the aqueous cleavage of the Si-O bond of Si(OH)2-O in the ring Si(OH)2O(Si(OH)2O) (a cluster model of strained SiO2) by HF2⁻ (1 M etchant, 3 more waters treated explicitly, associative channel) was studied in ωB97M-V/SMD//B3LYP-D4 (remark: this method missed its lab check), where its ΔG<sub>RC</sub> relative to isolated reactants (T = 25 °C) equals -5.0 kJ/mol, its G(TS1) − G(separated reactants) for Si–F formation at 25 °C equals 11.6 kJ/mol, its ΔG of the adduct intermediate with respect to the separate reactants at 25 °C equals -42.4 kJ/mol, its Gibbs free energy ΔG at 25 °C of the second transition state, in which the Si–O bond breaks and H is transferred, referenced to infinitely separated reactants equals -39.2 kJ/mol and its G(product complex) − G(separated reactants) at 25 °C equals -100.9 kJ/mol.

cyclo-CH<sub>2</sub>CH<sub>2</sub>CH<sub>2</sub>CH<sub>2</sub>CH<sub>2</sub>_ads at the Mo(321) surface was studied in rev-vdW-DF2, where its ΔZPVE on adsorption equals -0.01 eV, its Bader net charge Q<sub>ads</sub> equals -0.07 e, its work function change upon adsorption at one adsorbate per 1.11 nm² equals -0.74 eV and its wavenumber of the stiffest harmonic adsorbate mode equals 3007 cm-1.

Within transition-state theory on rev-vdW-DF2//r2SCAN+rVV10, tricarbonyl(trimethylenemethane)ruthenium adsorbed on a full inhibitor layer of pyridine (bound by pyridine → C5H4N* + ½ H2; 4.7 per nm²), less one molecule per cell, on clean W(110) (1.48 nm² surface unit cell, gas-phase pressure of 10 Pa) (remark: not checked against measurements; with estimated vibrations) is found to have a log10(equilibrium coverage) of the molecularly adsorbed species at 250 °C, as a fraction of sites and with reactions neglected of -8.0.

Cl-for-Si substitution at the (103)[010] symmetric tilt grain boundary in MoSi<sub>2</sub> with the C11b structure (one segregated atom for every 0.99 nm² of boundary) was studied in RPBE (remark: not checked against measurements), where its Rice-Wang ΔW<sub>sep</sub> per solute, no solute migration to a better surface site after cleavage (< 0 embrittling) equals -3.46 eV.